DFT results

With HSE06 hybrid DFT, we obtain for the (010) surface of BiK3O4 in P-1 (12.3 Å film) a computed band gap of 2.88 eV. Calculations on Bi2InO4F in C2/m with vdW-DF-cx yield a hole mass (harmonic mean over directions) of 1.512 m_e. Calculations on Hf4InGaN2 in P-6m2 with HSE06 hybrid DFT yield a density of states within about 0.4 eV of the Fermi level of 0.275 states/eV per atom. Calculations on potassium substituting for rubidium in CuRbCs4O2Se in P4/mmm (1 in 4) with r2SCAN meta-GGA yield a substitution energy of 0.02 eV. Calculations on Al substituting for Zn in CaZn2Ga3 in P6/mmm (1 in 12) with HSE03 yield a density of states within about 0.4 eV of the Fermi level of 0.314 states/eV per atom. With MS1, we obtain for a neutral tantalum antisite on the lanthanum site (site 2 of 2) in TaLa2KO6 in R3 (30-atom cell) (remark: doubtful: the moment doesn't fit the electron count, so bands are partly filled on this k-mesh) a net spin moment of the cell of 1.869 μB and a largest spin moment on one atom of 0.795 μB. Calculations on P substituting for Se in CaLaSe2 in I41/amd (1 in 16) with optB88-vdW yield a density of states within about 0.4 eV of the Fermi level of 0.337 states/eV per atom. Calculations on the (110) surface of MgCaSrAsSb in Cmc21 (8.7 Å film) with r2SCAN meta-GGA yield an electron affinity of 2.06 eV. Calculations on a neutral interstitial boron atom in Co7PtSi3Ge in Pm (24-atom cell, from the pure elements) with PET-OMat-S (machine-learned potential) yield a formation energy of 0.99 eV. With r2SCAN meta-GGA, we obtain for a slab cut parallel to the (110) plane of VBaS3 (about 11 Å thick, with O for the outermost S) a largest spin moment on one atom of 1.147 μB. With r2SCAN meta-GGA, we obtain for the (010) surface of Sr2Cu2HfSe5 in C2/m (4.0 Å film) an electron affinity of 2.98 eV. With DFT (PBEsol), we obtain for the (10-10) surface of CdPb2Se3 in P-3m1 (3.6 Å film) a computed band gap of 0.48 eV. Calculations on the (0001) surface of PtRh2 in P-3m1 (13.2 Å film) with r²SCAN+SOC yield a work function of 5.20 eV. With r2SCAN meta-GGA, we obtain for Sn2Mg2Ca2Ba in R-3m a density of states within about 0.4 eV of the Fermi level of 0.214 states/eV per atom. With HSE06 hybrid DFT, we obtain for a slab cut parallel to the (11-20) plane of Fe2LaSi (about 8 Å thick (on the ordered crystal's own axes), with Ni for the outermost Fe) a computed band gap of 0.00 eV. Calculations on Ti2WVC4 in C2/m with r2SCAN meta-GGA yield a density of states within about 0.4 eV of the Fermi level of 0.364 states/eV per atom. Calculations on W3B2 in P4/mbm with optPBE-vdW yield a density of states within about 0.2 eV of the Fermi level of 0.409 states/eV per atom. Calculations on the (110) surface of K2NaIrH6 in Fm-3m (11.3 Å film) with r²SCAN+SOC yield an electron affinity of 1.78 eV. Calculations on a neutral vacant zirconium site (9-fold site) in RuZrSi in Cc (36-atom cell) with AM05 yield a density of states within about 0.4 eV of the Fermi level of 0.436 states/eV per atom. With DFT (PBEsol), we obtain for CuAg2Co in Pmm2 a density of states within about 0.4 eV of the Fermi level of 0.888 states/eV per atom, a spin polarisation near the Fermi level of -64.45 %, a shear modulus (Hill average) of 40.52 GPa, a Young's modulus (Hill average) of 111.3 GPa, a largest spin moment on one atom of 1.663 μB and a Poisson's ratio (Hill average) of 0.373. With PET-OMAD-S (machine-learned potential), we obtain for a neutral La vacancy (next to 3 Pt) in La8IrPt5 in I-4 (28-atom cell, from the pure elements) a formation energy of 1.81 eV. With rev-vdW-DF2, we obtain for Ir2ScAs2 in Fmmm a density of states within about 0.4 eV of the Fermi level of 0.599 states/eV per atom. Calculations on a neutral Li interstitial in KLaTi2O6 in P4/mmm (40-atom cell, from the pure elements) with DFT (PBEsol) yield a formation energy of 0.61 eV. Calculations on a slab cut parallel to the (10-10) plane of Rh3MgCa2 (about 10 Å thick (on the ordered crystal's own axes), with Sr for the outermost Ca) with HISS yield a density of states within about 0.2 eV of the Fermi level of 0.494 states/eV per atom. Calculations on a sheet of HfTiSnS6 in R3 (1 layer) with MS1 yield a hole mass (harmonic mean over directions) of 0.327 m_e. Calculations on the (11-20) surface of Au2NiSb6 in P-31m (6.8 Å film) with r2SCAN meta-GGA yield a surface energy of 0.46 J/m². With DFT (PBEsol), we obtain for CuPd2Mg in Fm-3m (remark: without LO-TO splitting) a highest zone-center phonon of 295 cm⁻¹. With DFT-LDA, we obtain for a neutral arsenic interstitial in Al2Ga3InAs6 in P1 (24-atom cell, from the pure elements) (remark: doubtful: it includes the strain energy of another functional's geometry) a formation energy of 2.71 eV. With DFT-LDA, we obtain for Cr3Si-type PtV3 a density of states within about 0.4 eV of the Fermi level of 1.266 states/eV per atom. With r2SCAN meta-GGA, we obtain for In substituting for Zn in BaZn2Bi2 in P-3m1 (1 in 12) a density of states within about 0.4 eV of the Fermi level of 0.152 states/eV per atom. Calculations on a neutral vacant copper site (7-fold site) in Cu3SrGe2 in P63/mmc (36-atom cell, from the pure elements) with r2SCAN meta-GGA yield a formation energy of 0.69 eV. With HSE12+SOC, we obtain for the (11-20) surface of ordered K0.5Na0.5HgBr3 in R-3 (7.1 Å film) an electron affinity of 3.63 eV.